First-principles data

1. hexagonal GaN, Mn<sub>Ga</sub>-Zn<sub>Ga</sub> complex, charge +1, spin 1, about Cs symmetry, nucleus: Zn with 4 N at 1.99 to 2.18 Å, part of the defect, 3.24 Å from the atom with the most spin: r2SCAN on HSE06 geometries (remark: the isotropic part lacks core polarization) ⁶⁷Zn isotropic hyperfine interaction A<sub>iso</sub> 3.27 MHz, ⁶⁷Zn dipolar hyperfine coupling T (A∥ = a<sub>iso</sub> + 2T) 0.35 MHz
2. wurtzite ZnO (space group P63mc), Al on Zn's site next to Cu on Zn's site, charge +1, spin 1/2, about Cs symmetry, nucleus: Zn with 4 O at 1.97 to 1.99 Å, 3.18 Å from the atom with the most spin, mean of 2 alike: PBEsol on HSE06 geometries (remark: the isotropic part lacks core polarization) ⁶⁷Zn isotropic hyperfine interaction A<sub>iso</sub> -2.15 MHz, ⁶⁷Zn dipolar hyperfine coupling T (A∥ = a<sub>iso</sub> + 2T) -0.49 MHz